Q: What does DFT (PBEsol) give for Rh₄Ni₅ [I4/mmm]?
A: The bulk modulus B is 247 GPa.

Q: What does hybrid DFT (HSE06) give for Au substituting for Pd (site 1 of 2) in Pd2In [Pnma] (1 in 16)?
A: The density of states within about 0.4 eV of the Fermi energy is 0.291 states/eV per atom.